We ran PBEsol on adsorbed atomic N on the (111) surface of Cu (Fm-3m) (unreconstructed, with the B step (close-packed, with a triangular microfacet), on the vicinal (332) surface with terraces 11.7 Å wide, one N per 7.6 Å of step) (remark: not checked against measurements) and found that its step binding energy (most stable step site vs. most stable terrace site, positive if the step is favored) is 0.27 eV, its change in step formation energy per unit length when N moves from a terrace site to a step site is -35 meV/Å, its log₁₀(θ$_{step}$/θ$_{terrace}$) for the most favorable step and terrace sites in the dilute Boltzmann limit at 25 °C is 4.5, its log₁₀(θ$_{step}$/θ$_{terrace}$) for the most favorable step and terrace sites in the dilute Boltzmann limit at 200 °C is 2.8 and its log₁₀(θ$_{step}$/θ$_{terrace}$) for the most favorable step and terrace sites in the dilute Boltzmann limit at 400 °C is 2.0.